First-principles data

We ran MACE-MPA-0 (machine-learned potential) on CsK3Au2Bi2 (space group Pm, No. 6) (remark: doubtful: it relaxed to a cell whose proportions differ from the given one's by over 8%) and found that its volume per atom is 39.1 A^3/atom. We ran r2SCAN+rVV10 on NbSe2H (space group R3m) (on the lattice of NbS2H) and found that its theoretical bandgap is 1.09 eV. We ran optPBE-vdW on ZrSSe (space group P21/m, No. 11) (-1.5% biaxial strain in the (100) plane) and found that its volume per atom is 24.7 A^3/atom. When NaLiScMnSe4 (space group P2/m, No. 10) is calculated with M06-SX, the theoretical bandgap is 0.00 eV.